Ni13Fe3 (space group P4/mmm, #123) by r2SCAN meta-GGA → largest atomic moment 3.18 μB, magnetisation 1.25 T, size of the spin polarisation at Fermi level 63 %, lead of parallel spins over the best other order 17 meV per magnetic atom
Ru3MnCu3CaO12 (space group R-3, #148) by r2SCAN meta-GGA → largest atomic moment 2.39 μB, magnetisation 0.35 T, size of the spin polarisation at Fermi level 100 %, lead of parallel spins over the best other order 24 meV per magnetic atom
CsCl-type IrTm by r2SCAN meta-GGA (remark: 4f moments left out; the magnetic order is undecided) → largest atomic moment 0.17 μB, magnetisation 0.00 T, size of the spin polarisation at Fermi level 0.00 %, lead of parallel spins over the best other order -3 meV per magnetic atom
Ni2Ge3O8 (space group C2/m, #12) by r2SCAN+U → largest atomic moment 1.68 μB, magnetisation 0.00 T, lead of parallel spins over the best other order -2 meV per magnetic atom
Na3CrF6 (space group P21/c) by r2SCAN+U (remark: the magnetic order is undecided) → largest atomic moment 2.41 μB, magnetisation 0.29 T, lead of parallel spins over the best other order 0.0 meV per magnetic atom
Co16InSi15 (space group Fm-3m) by r2SCAN meta-GGA → largest atomic moment 0.96 μB, magnetisation 0.49 T, size of the spin polarisation at Fermi level 11 %, lead of parallel spins over the best other order 59 meV per magnetic atom
Ag2Pu (space group Immm, #71) by r2SCAN meta-GGA → largest atomic moment 5.28 μB, magnetisation 0.00 T, size of the spin polarisation at Fermi level 0.00 %, lead of parallel spins over the best other order -11 meV per magnetic atom
Sr4LaFe4CrO15 (space group Cm) by r2SCAN meta-GGA → largest atomic moment 3.30 μB, magnetisation 0.56 T, size of the spin polarisation at Fermi level 11 %, lead of parallel spins over the best other order -69 meV per magnetic atom
Ru7IrO16 (space group Immm) by r2SCAN meta-GGA → largest atomic moment 0.70 μB, magnetisation 0.03 T, size of the spin polarisation at Fermi level 6 %, lead of parallel spins over the best other order -19 meV per magnetic atom
V4CaO10 (space group P-1, #2) by r2SCAN+U (remark: the magnetic order is undecided) → largest atomic moment 0.66 μB, magnetisation 0.13 T, lead of parallel spins over the best other order 0.0 meV per magnetic atom
Ir13Ni2 (space group P-1, #2) by r2SCAN meta-GGA (remark: the magnetic order is undecided) → largest atomic moment 0.55 μB, magnetisation 0.10 T, size of the spin polarisation at Fermi level 5 %, lead of parallel spins over the best other order 2 meV per magnetic atom
Mo7Ca8Ba8SeF56 (space group P1, #1) by r2SCAN+U (remark: the magnetic order is undecided) → largest atomic moment 1.73 μB, magnetisation 0.21 T, lead of parallel spins over the best other order 0.0 meV per magnetic atom
Zr3FeI3 (space group P21/m, #11) by r2SCAN+rVV10 (remark: the magnetic order is undecided) → largest atomic moment 0.42 μB, magnetisation 0.00 T, size of the spin polarisation at Fermi level 0.00 %, lead of parallel spins over the best other order -4 meV per magnetic atom
FeNbO4 (space group C2/m) by HSE06 hybrid DFT → largest atomic moment 3.97 μB, magnetisation 0.00 T, lead of parallel spins over the best other order -77 meV per magnetic atom
Co3Fe2Ge (space group Immm, #71) by r2SCAN meta-GGA → largest atomic moment 3.18 μB, magnetisation 1.83 T, size of the spin polarisation at Fermi level 51 %, lead of parallel spins over the best other order 92 meV per magnetic atom
Bi16O25 (space group I-42m, #121) by HSE06 hybrid DFT (remark: the magnetic order is undecided) → largest atomic moment 0.71 μB, magnetisation 0.03 T
ULiF5 (space group I41/a, #88) by r2SCAN+rVV10 (remark: the magnetic order is undecided) → largest atomic moment 1.69 μB, magnetisation 0.26 T, lead of parallel spins over the best other order 0.0 meV per magnetic atom
MnCeNa2O4 (space group I-4m2, #119) by r2SCAN+U → largest atomic moment 4.18 μB, magnetisation 0.00 T, lead of parallel spins over the best other order -27 meV per magnetic atom
FeLa3O6 (space group Cmc21, #36) by r2SCAN+U → largest atomic moment 3.74 μB, magnetisation 0.37 T, lead of parallel spins over the best other order 1 meV per magnetic atom
Ce3Mn4Ge4 (space group Immm) by r2SCAN meta-GGA (remark: the magnetic order is undecided) → largest atomic moment 3.80 μB, magnetisation 0.00 T, size of the spin polarisation at Fermi level 0.00 %
Ni2LaAsO6 (space group P1, #1) by r2SCAN+U+rVV10 → largest atomic moment 1.66 μB, magnetisation 0.00 T, lead of parallel spins over the best other order -14 meV per magnetic atom
Na2Cu5Si4O14 (space group P-1) by r2SCAN+U → largest atomic moment 0.72 μB, magnetisation 0.00 T, lead of parallel spins over the best other order -7 meV per magnetic atom
TiGaF6 (space group P-1, #2) by r2SCAN+U (remark: the magnetic order is undecided) → largest atomic moment 0.72 μB, magnetisation 0.12 T, lead of parallel spins over the best other order 0.0 meV per magnetic atom
Ti4BaO6 (space group P4/mmm, #123) by r2SCAN meta-GGA (remark: the magnetic order is undecided) → largest atomic moment 0.31 μB, magnetisation 0.03 T, size of the spin polarisation at Fermi level 35 %, lead of parallel spins over the best other order -4 meV per magnetic atom
Nb5Se8 (space group C2/m, #12) by r2SCAN+rVV10 → largest atomic moment 0.88 μB, magnetisation 0.00 T, size of the spin polarisation at Fermi level 0.00 %, lead of parallel spins over the best other order -74 meV per magnetic atom
CoNb15B16 (space group Cmm2, #35) by r2SCAN meta-GGA → largest atomic moment 1.78 μB, magnetisation 0.00 T, size of the spin polarisation at Fermi level 0.00 %, lead of parallel spins over the best other order -33 meV per magnetic atom
V9Sc7O24 (space group P1, #1) by r2SCAN+U (remark: the magnetic order is undecided) → largest atomic moment 1.57 μB, magnetisation 0.47 T, lead of parallel spins over the best other order 0.0 meV per magnetic atom
RuNiLaSrO6 (space group Pc, #7) by r2SCAN meta-GGA → largest atomic moment 1.62 μB, magnetisation 0.00 T, lead of parallel spins over the best other order -22 meV per magnetic atom
La6P5 (space group C2/m, #12) by r2SCAN+rVV10 (remark: the magnetic order is undecided) → largest atomic moment 0.03 μB, magnetisation 0.04 T, size of the spin polarisation at Fermi level 8 %
V3Sb4 (space group C2/m, #12) by r2SCAN meta-GGA → largest atomic moment 2.08 μB, magnetisation 0.00 T, size of the spin polarisation at Fermi level 0.00 %
Pt2CuS4 (space group I41/amd, #141) by HSE06 hybrid DFT → largest atomic moment 0.13 μB, magnetisation 0.05 T
MoTiZr (space group P4/nmm, #129) by r2SCAN meta-GGA (remark: the magnetic order is undecided) → largest atomic moment 0.28 μB, magnetisation 0.17 T, size of the spin polarisation at Fermi level 10 %, lead of parallel spins over the best other order 0.0 meV per magnetic atom